Computed values

Task: estimate the PBEsol result for Ti3ZnN (10-10) (P63/mmc) (14.7 Å thick layer).
Answer: workfunction 4.34 eV